| crystal | space group | method | remark | result |
|---|---|---|---|---|
| CaO₄SrTi | I4mm | PBE | - | calculated electronic band gap 1.92 eV |
| C₂GeMgZr₄ | P6̄m2 | PET-MAD-S 1.6 (machine-learned potential) | without LO-TO splitting | highest Γ-point phonon frequency 561 cm⁻¹ |